AuCdIn in F-43m
functional: the Boltzmann equation for a metal (on r²SCAN's electron-phonon coupling, with PBEsol's spin-orbit correction)
electron mean free path at 300 K: 16.0 nm
intrinsic (phonon-limited) resistivity ρ_e-ph at T = 300 K (r²SCAN plus SOC correction, if any): 6.52 μΩ-cm
r2SCAN square-wire resistivity ρ (w = 8 nm, T = 300 K, any SOC correction included): 18.5 μΩ-cm
Drude momentum relaxation time of electrons at 300 K in r2SCAN, with any spin-orbit coupling correction included: 11.8 fs
resistivity along the most resistive direction divided by that along the least resistive (r²SCAN, any spin-orbit correction included): 1.00
electrical resistivity due to phonon scattering at 300 K in the direction of highest conductivity (r²SCAN plus any spin-orbit coupling correction): 6.52 μΩ-cm